{"compound": "zinc blende BePo", "method": "PET-MAD-S 1.6 (machine-learned potential)", "ΔHf [eV per atom]": -0.1}
{"compound": "Al2GaNiPd2Hf3", "space_group": "Amm2", "method": "PET-OMat-S (machine-learned potential)", "ΔHf [eV per atom]": -0.7}